formula, space group, system, theory, lattice strain Δd/d_0 of the (001) planes [%]
PbCdSn2Sb4, I-4, -0.8% biaxial strain in the (001) plane, r2SCAN meta-GGA, 1.249
In2NAs, #115, -2.4% equibiaxial strain in (001), r2SCAN meta-GGA, 3.179
Ge5SSeTe3, Cm, -1% biaxial strain in the (001) plane, HSE06 hybrid DFT, 0.820
LaSc2Ga3, P4/mmm, +0.8% biaxial strain in the (001) plane, r2SCAN meta-GGA, -0.780
CaPb2SnTe4, P4/mmm, +2.4% biaxial strain in the (001) plane, r2SCAN meta-GGA, -0.353
Fr2RhF5, P4/mmm, -2% biaxial strain in the (001) plane, r2SCAN meta-GGA, 0.588
RbMgTlF4, #107, -2.4% equibiaxial strain in (001), r2SCAN meta-GGA, 2.225
BaS2, #140, +1.5% equibiaxial strain in (001), r2SCAN meta-GGA, -0.963
LiYS2, #141, +1.6% equibiaxial strain in (001), r2SCAN meta-GGA, -1.211
Ga3P2Sb, #119, +1.6% equibiaxial strain in (001), r2SCAN meta-GGA, -1.397
BeZnS2, #115, +3% equibiaxial strain in (001), r2SCAN meta-GGA, -2.947
ordered In0.4Ga0.4Al0.2As, #119, +1.6% equibiaxial strain in (001), HSE06 hybrid DFT, -1.539